Computed values

MnNi2Pt in P4/mmm was studied in r2SCAN, where its mean Bader charge (Mn) equals 0.87 e, its mean Bader charge (Ni) equals 0.05 e and its mean Bader charge (Pt) equals -0.96 e.
ZnCuPtMg in I-4m2 was studied in r2SCAN, where its mean Bader charge (Mg) equals 1.61 e, its mean Bader charge (Pt) equals -1.59 e, its mean Bader charge (Cu) equals -0.18 e and its mean Bader charge (Zn) equals 0.16 e.
Pd6Sr2AsTe in Pmmn was studied in r2SCAN, where its mean Bader charge (Sr) equals 1.45 e, its mean Bader charge (Pd) equals -0.43 e, its mean Bader charge (As) equals -0.16 e and its mean Bader charge (Te) equals -0.18 e.
CoVTi2 in Fm-3m was studied in r2SCAN, where its mean Bader charge (Ti) equals 1.04 e, its mean Bader charge (V) equals -0.23 e and its mean Bader charge (Co) equals -1.86 e.
Within r²SCAN+rVV10, HgZnSeS in R3m is found to have a mean Bader charge (Hg) of 0.55 e, a mean Bader charge (Zn) of 0.87 e, a mean Bader charge (Se) of -0.72 e and a mean Bader charge (S) of -0.70 e.
Al3Cu3ZrSc2 in Amm2 was studied in r2SCAN, where its mean Bader charge (Sc) equals 1.55 e, its mean Bader charge (Zr) equals 1.40 e, its mean Bader charge (Cu) equals -2.23 e and its mean Bader charge (Al) equals 0.74 e.
PuCuNaS3 in Cmcm was studied in r2SCAN, where its mean Bader charge (Na) equals 0.89 e, its mean Bader charge (Cu) equals 0.46 e, its mean Bader charge (Pu) equals 1.90 e and its mean Bader charge (S) equals -1.08 e.
UCeO5 in C2/c was studied in r2SCAN, where its mean Bader charge (Ce) equals 2.45 e, its mean Bader charge (U) equals 3.03 e and its mean Bader charge (O) equals -1.10 e.
Al5Co4Si in C2/m was studied in r2SCAN, where its mean Bader charge (Co) equals -2.32 e, its mean Bader charge (Al) equals 1.85 e and its mean Bader charge (Si) equals 0.01 e.
Within r²SCAN+rVV10, 2H-lead iodide is found to have a mean Bader charge (Pb) of 1.00 e and a mean Bader charge (I) of -0.50 e.
Within r²SCAN+rVV10, C22H32N8O10PtS4 in P-1 is found to have a mean Bader charge (N) of -1.32 e, a mean Bader charge (H) of 0.29 e, a mean Bader charge (Pt) of 0.25 e, a mean Bader charge (C) of 0.59 e, a mean Bader charge (O) of -1.22 e and a mean Bader charge (S) of 0.02 e.
Ag3SiS4 in Pmn21 was studied in r2SCAN, where its mean Bader charge (Ag) equals 0.49 e, its mean Bader charge (Si) equals 2.68 e and its mean Bader charge (S) equals -1.04 e.
Within r²SCAN+rVV10, MgSe in Pm-3n is found to have a mean Bader charge (Mg) of 1.66 e and a mean Bader charge (Se) of -1.66 e.
Within r2SCAN, AlAuZr in P63mc is found to have a mean Bader charge (Zr) of 1.58 e, a mean Bader charge (Au) of -2.87 e and a mean Bader charge (Al) of 1.29 e.
Within r2SCAN, CaSc3Cu8 in P3m1 is found to have a mean Bader charge (Ca) of 1.26 e, a mean Bader charge (Sc) of 1.48 e and a mean Bader charge (Cu) of -0.71 e.
Within r2SCAN, Sn4NiSr in Cmcm is found to have a mean Bader charge (Sr) of 1.35 e, a mean Bader charge (Ni) of -0.50 e and a mean Bader charge (Sn) of -0.21 e.
GaZr4Se8 in R-3m was studied in r²SCAN+rVV10, where its mean Bader charge (Ga) equals 0.74 e, its mean Bader charge (Zr) equals 1.95 e and its mean Bader charge (Se) equals -1.06 e.
Within r2SCAN, LaFeSi2 in Pnma is found to have a mean Bader charge (La) of 1.43 e, a mean Bader charge (Fe) of 0.02 e and a mean Bader charge (Si) of -0.72 e.
Within r²SCAN+rVV10, C14H20O6 in P-1 is found to have a mean Bader charge (C) of 0.37 e, a mean Bader charge (H) of 0.10 e and a mean Bader charge (O) of -1.20 e.
Within r²SCAN+rVV10, ThCs2Cl8 in C2/m is found to have a mean Bader charge (Cs) of 0.89 e, a mean Bader charge (Th) of 2.62 e and a mean Bader charge (Cl) of -0.55 e.
Within r²SCAN+rVV10, AgPdTe3 in P-1 is found to have a mean Bader charge (Ag) of 0.11 e, a mean Bader charge (Pd) of -0.15 e and a mean Bader charge (Te) of 0.01 e.
Within r²SCAN+rVV10, TaInI6 in C2/m is found to have a mean Bader charge (In) of 0.77 e, a mean Bader charge (Ta) of 1.82 e and a mean Bader charge (I) of -0.43 e.
Fe4MoTi5 in P4/mmm was studied in r2SCAN, where its mean Bader charge (Ti) equals 1.26 e, its mean Bader charge (Mo) equals -1.05 e and its mean Bader charge (Fe) equals -1.32 e.
C14H18HgI2N2 in P-1 was studied in r²SCAN+rVV10, where its mean Bader charge (N) equals -1.33 e, its mean Bader charge (H) equals 0.04 e, its mean Bader charge (Hg) equals 0.59 e, its mean Bader charge (C) equals 0.14 e and its mean Bader charge (I) equals -0.36 e.